r2SCAN+rVV10 run on Te-S-Ge glass (35 at.% S and 15 at.% Ge, balance Te) (remark: a learned potential made the glass; the alloy has partly unmixed; its conductivities tend to be high) finished: Cahill-Pohl minimum thermal conductivity at 300 K = 0.26 W/(m K), high-temperature amorphous limit of thermal conductivity (Cahill–Pohl) = 0.27 W/(m K), longitudinal sound speed c_L = 2.30 km s⁻¹, shear wave velocity = 1.26 km s⁻¹
r2SCAN+rVV10 run on As-Ge-Te-S glass (21 at.% Ge, 20 at.% Te and 10 at.% S, balance As) (remark: a learned potential made the glass) finished: phonon heat capacity C_v(500 K) in the harmonic approximation = 0.303 J/g·K, phonon heat capacity C_v(600 K) in the harmonic approximation = 0.305 J/g·K